Computed values

crystal  case  theory  net atomic charge of silicon in the Hirshfeld scheme [e]  Hirshfeld partial charge on the terminal hydrogen bound to the central silicon [e]  q<sub>Hirshfeld</sub> per OH ligand [e]
gaseous SiH(OH)2⁺  singlet, cation of: hydridodihydroxosilicon  ωB97X-D3(BJ)  0.89  0.05  0.03